First-principles data

crystal, case, functional, remark, binding energy E_b of the platinum 4f7/2 level with respect to the Fermi energy after calibration to one experimental line [eV], Pt 4f7/2 core-level shift with respect to the substrate line [eV], initial-state component of the Pt 4f7/2 binding energy shift with respect to the substrate line [eV], final-state term of ΔE_B(Pt 4f7/2) relative to the substrate peak [eV]
Pt(111) (clean surface), "surface Pt atom (bonded to 9 Pt, and to N of the adsorbate; 0.2 Å above the adsorbate-free surface's top heavy atom; one of 2 alike) beside the adsorbed product of the step SiMe3(NMe2) → SiMe3* + NMe2*, at a coverage of 0.94/nm²", r2SCAN ΔSCF on r2SCAN+rVV10 geometries, "its lab check passed, but had no case like this; the program warned about the relaxation's electronic state; the product may have lower forms", 71.34, 0.28, 0.10, 0.18